{"compound": "gas-phase reaction Ti(NMe2)3(OSiMe3) → Ti(NMe2)3 + OSiMe3", "method": "ωB97M-V//PBE0-D3(BJ)", "remark": "not checked against measurements; unsure, as CCSD(T) disagrees", "reaction enthalpy for bond cleavage at 298 K [kJ mol⁻¹]": 505.1, "reaction free energy at 298 K and 1 bar [kJ mol⁻¹]": 451, "reaction free energy at 500 K and 1 bar [kJ mol⁻¹]": 412, "reaction free energy at 700 K and 1 bar [kJ mol⁻¹]": 372}
{"compound": "pair of neutral F and Te atoms in vacuum", "system": "for the lowest state found, signed by the polarity of the tellurium end", "method": "scalar-relativistic r2SCAN", "dipole at 1.1 Å internuclear separation [D]": -2.65, "dipole at 1.2 Å internuclear separation [D]": -2.16, "dipole at 1.3 Å internuclear separation [D]": -1.62, "dipole at 1.4 Å internuclear separation [D]": -1.05, "dipole at 1.5 Å internuclear separation [D]": -0.46, "dipole at 1.6 Å internuclear separation [D]": 0.13}